First-principles data

| Crystal | Space group | Functional | Vibrational Helmholtz energy A_vib at 50 K [meV atom⁻¹] | Vibrational Helmholtz energy A_vib at 100 K [meV atom⁻¹] | Vibrational Helmholtz energy A_vib at 200 K [meV atom⁻¹] | Vibrational Helmholtz energy A_vib at 298 K [meV atom⁻¹] | Vibrational Helmholtz energy A_vib at 600 K [meV atom⁻¹] | Vibrational Helmholtz energy A_vib at 1000 K [meV atom⁻¹] |
|---|---|---|---|---|---|---|---|---|
| La(CN2)Cl | P21/m | DFT-r2SCAN | 85 | 83 | 71 | 51 | -44 | -221 |
| C5H6AgClN2O4 | P-1, #2 | r²SCAN+rVV10 | 180 | 178 | 169 | 156 | 94 | -29 |
| SrNiGe2 (strontium nickel germanide) | Cmcm, #63 | DFT-r2SCAN | 27 | 23 | 2 | -30 | -172 | -420 |
| T-Mg3Mn2Al18 | - | DFT-r2SCAN | 43 | 42 | 30 | 9 | -98 | -298 |
| CrCl2 (chromium chloride) | Pnnm, #58 | r²SCAN+U | 32 | 27 | 7 | -24 | -162 | -404 |
| Sr5Ge2N6 | C2/c, #15 | DFT-r2SCAN | 53 | 50 | 36 | 14 | -94 | -293 |
| Sr2Cu2ZnO2Se2 | I4/mmm | DFT-r2SCAN | 32 | 27 | 6 | -26 | -165 | -408 |
| MnFe2Co3 | P4/mmm | DFT-r2SCAN | 44 | 43 | 32 | 12 | -91 | -287 |
| Fr2NaCmBr6 | Fm-3m, #225 | r²SCAN+rVV10 | 12 | 0.0 | -40 | -91 | -292 | -619 |
| ScTi2N2 (scandium titanium nitride) | Immm, #71 | DFT-r2SCAN | 69 | 68 | 62 | 49 | -27 | -184 |
| AlCmO3 | R-3c, #167 | DFT-r2SCAN | 69 | 67 | 58 | 41 | -44 | -212 |
| RbSn4S8 (rubidium tin sulfide) | C2/m, #12 | r²SCAN+rVV10 | 33 | 29 | 10 | -20 | -153 | -389 |
| In2BiAs (indium bismuth arsenide) | I-42d, #122 | r²SCAN+rVV10 | 20 | 12 | -17 | -57 | -226 | -510 |
| CdI2-type GeI2 | P-3m1 | r²SCAN+rVV10 | 13 | 3 | -32 | -79 | -269 | -581 |
| ScVO3 (scandium vanadium oxide) | R-3, #148 | r²SCAN+U | 68 | 67 | 61 | 48 | -29 | -186 |
| CaAl2Si2O8 | P-3c1, #165 | DFT-r2SCAN | 93 | 92 | 86 | 74 | 7 | -134 |